DFT results

| Formula | Space group | Theory | Remark | Excess enthalpy over a mechanical mixture of C2/m Sn2Nb2O7 and C2/m Sn2Ta2O7 [meV per atom] |
|---|---|---|---|---|
| monoclinic NbO7Sn2Ta | Cm | SOGGA11 | doubtful: it includes the strain energy of another functional's geometry | 1.687 |